HSE06 ΔSCF on r²SCAN+rVV10 geometries gives a surface Zn atom (bonded to 4 O; 2.6 Å below the adsorbate-free surface's top heavy atom) beside the adsorbed product of the step O-H* + O-HfCl3* → (O)2HfCl2* + HCl (earlier: HfCl4 binds at O-H and loses Cl as HCl) on amorphous InGaZnO<sub>4</sub> with a surface OH density of 6.9 nm⁻² (adsorbate coverage of 0.86 per nm²) (remark: its lab check passed, but had no case like this; one small patch, and a learned potential made the glass; the surface is metastable, as it has a lower form; its calibration, in a metal, may not carry over; the product may have lower forms) a Zn 2p3/2 BE (vs. E<sub>vac</sub> of the adsorbate-free surface, one-point calibration to experiment) of 1026.17 eV.
r²SCAN+rVV10 predicts that the band of the twist of CH2 bonded to two C (mixed with the rock of CH3 bonded to C; bend of CH bonded to two C and Ru; one mode per cell) at the reacting site after the step O-H* + Ru(EtCp)(dmpd) → O-Ru(EtCp)* + Hdmpd (dmpd = 2,4-dimethylpentadienyl) on Q³ α-cristobalite SiO<sub>2</sub>(101) surface (4.9 SiOH nm⁻²) (1.6 nm² surface cell) (remark: not checked against measurements; the product may have lower forms) has an integrated IR absorption intensity per cell, polarised along the surface normal of 1.0 km/mol.
RPA@PBEsol//r²SCAN+rVV10 gives acetic acid adsorbed on Mo(110), with half a layer of O in threefold hollows (2×1) (undissociated, 0.89 molecules/nm²) (remark: not checked against measurements) an energy of adsorption, negative when adsorption is favorable of -1.16 eV.
r²SCAN+SOC + Boltzmann transport with a constant relaxation time gives PdTeI in P4<sub>2</sub>/mmc (r2SCAN-relaxed structure) (remark: the same calculation in r2SCAN missed its lab check on Hall coefficients for a constant mean free path; without dispersion, so weakly bound layers or chains may lie too far apart; so anisotropic that a polycrystal's value can lie far from the mean; numerically unsure, as it hardly conducts in one direction) a low-field ordinary Hall constant at 295 K for a field applied along the a direction (positive if hole-like) of -1.57 ×10⁻¹⁰ m³/C, a weak-field ordinary Hall constant at 295 K for a c-axis field (positive if hole-like) of -147 ×10⁻¹⁰ m³/C and an ordinary ⟨R<sub>H</sub>⟩ (295 K, B → 0, orientation average) of -50.0 ×10⁻¹⁰ m³/C.
r²SCAN+rVV10 gives the reaction [C5H4N]* + Hf(NEtMe)4 → NEtMe* + [C5H4N]Hf(NEtMe)3* (Hf(NEtMe)4 = tetrakis(ethylmethylamido)hafnium) at a full inhibitor layer of pyridine (bound by pyridine → C5H4N* + ½ H2; 4.7 per nm²), less one molecule per cell, on clean W(110) (surface cell area 1.48 nm²) (remark: not checked against measurements) an E(adsorbed products) − E(separated reactants) of 0.43 eV.
r²SCAN on r²SCAN+rVV10 geometries predicts that the reaction Si-CH3 + HF → Si-F + CH4 of one molecule with one Si-CH3 bond in hydrogenated amorphous silicon carbon nitride (SiCN:H) with 39 at.% H (model composition Si<sub>36</sub>N<sub>22</sub>C<sub>28</sub>H<sub>54</sub>) (a single 1.87 Å bond, picked for its low TS energy, between the attacked Si (bound to 2 N, 2 C) and the leaving C (bound to 3 H, 1 Si, angles to the bond 110°, 111°, 113°)) (remark: not checked against measurements; the glass is a bond-switching model) has an initial-state energy (molecule next to the bond) referenced to the free gas and the bare glass of -0.61 eV.
HSE06 hybrid DFT gives Ta on In's site in bixbyite In2O3 in Ia-3 (in its lowest form at each charge) (remark: not checked against measurements) a lowest eigenvalue of the elastic dipole tensor in charge state +2, with the Fermi level at the VBM (positive for lattice expansion) of -2.2 eV, a P<sub>2</sub> (principal elastic dipole components ordered P<sub>1</sub> ≤ P<sub>2</sub> ≤ P<sub>3</sub>, positive = expansive), q = +2, E<sub>F</sub> = E<sub>VBM</sub> of -2.0 eV and a largest elastic dipole eigenvalue at charge +2, Fermi energy at the valence-band maximum (positive if the lattice expands) of -1.7 eV.
r²SCAN+rVV10 predicts that AlN constrained to the flat-layered hexagonal structure with Sc (25% of total cations) segregated to every second cation layer along [0001] (Al<sub>36</sub>Sc<sub>12</sub>N<sub>48</sub> supercell, zero stress) has a unit-cell parameter a of 3.400 Å and a lattice constant c of 4.250 Å.
DD-r²SCAN gives F on O's site in cubic Sc2O3 in Ia-3 (in its lowest form at each charge) (remark: not checked against measurements) a relaxation volume in charge state +1 with the Fermi level at the valence band maximum of 1.1 Å³, a relaxation volume for q = +1, E<sub>F</sub> at the CBM of 2.4 Å³, a (dE_f/dε_∥)_min over orientations, (001) biaxial strain, tension positive, q = +1, E<sub>F</sub> = E<sub>VBM</sub> of -17 meV/%, a max. slope of formation energy vs. (001) biaxial tensile strain across orientational variants of the defect, q = +1, E<sub>F</sub> = VBM of -7 meV/%, a lowest slope of formation energy vs. tensile strain among defect orientations, uniaxial stress along [110], charge +1, Fermi level at the valence band maximum of -10 meV/% and a strain coefficient of the formation energy (tension positive) for uniaxial loading along [110] with free lateral relaxation, most positive over orientations, charge +1, Fermi level at E<sub>V</sub> of 5 meV/%.
harmonic transition-state theory on r²SCAN+rVV10//rev-vdW-DF2 predicts that the reaction Al(CH3)(Cp)* → Al(CH3)* + (Cp)* on Al-terminated RuAl(100) (remark: the same calculation in rev-vdW-DF2 missed its lab check on barriers) has a log10 of the forward rate constant in s⁻¹ at 200 °C of 6.5, a log10 of the forward rate constant in s⁻¹ at 300 °C of 7.8, a log10 of the forward rate constant in s⁻¹ at 400 °C of 8.8 and a lg(k<sub>rev</sub>/s⁻¹) at 300 °C, site-normalised, unit coverages of 11.6.
r²SCAN+rVV10 gives a Cl atom (bonded to Ta) of intact adsorbed TaCl5 on amorphous HfO2 with 6.7 OH per nm² (coverage 0.84 per nm²) (remark: one small patch, and a learned potential made the glass; a bond of the surface opens) an internuclear distance of the chlorine-tantalum bond of 2.31 Å and a height h above the top non-H atom of the adsorbate-free slab of 2.2 Å.
RPA@PBEsol//r²SCAN+rVV10 predicts that AlCl3 on the bare Si(111) (2×2) adatom–rest-atom surface (coverage 0.65 per nm², intact) (remark: not checked against measurements; counts from the monomer, though the vapour can be largely dimers) has an energy of adsorption, negative when adsorption is favorable of -1.77 eV.